DFT results

Calculations on a lanthanum-for-hafnium substitution next to a tantalum-for-hafnium substitution in HfO2 (Pca2_1) (charge -3, spin 1/2, about C1 symmetry, nucleus: Ta with 6 O at 2.00 to 2.39 Å and 1 Hf at 2.93 Å, part of the defect and with the most spin) with PBEsol on HSE06 geometries (remark: transition-metal guests' couplings missed their lab check; the electron may be partly the host's own; the orbital term is left out, and may be large; the isotropic part lacks core polarization) yield an anisotropic hf constant b(¹⁸¹Ta) (defined by A∥ = a + 2b) of 42.8 MHz.
With HSE06, we obtain for a tantalum-for-silicon substitution in zinc-blende Si0.5Ge0.5 (F-43m) (an ordered alloy, charge -1, spin 1, about Td symmetry, nucleus: Ta with 4 Ge at 2.52 Å, part of the defect and with the most spin) (remark: transition-metal guests' couplings missed their lab check; the orbital term is left out, and may be large; the isotropic part lacks core polarization; in a test radical the isotropic part was over 25% off the all-electron value) an anisotropic hf constant b(¹⁸¹Ta) (defined by A∥ = a + 2b) of 0.00 MHz.
With r²SCAN on HSE06 geometries, we obtain for a tantalum-for-aluminum substitution in α-Al2O3 (R-3c) (charge +1, spin 1/2, about C1 symmetry, nucleus: Ta with 6 O at 1.91 to 2.09 Å, part of the defect and with the most spin) (remark: transition-metal guests' couplings missed their lab check; the orbital term is left out, and may be large; the isotropic part lacks core polarization; in a test radical the isotropic part was over 25% off the all-electron value) an anisotropic hf constant b(¹⁸¹Ta) (defined by A∥ = a + 2b) of -76.1 MHz.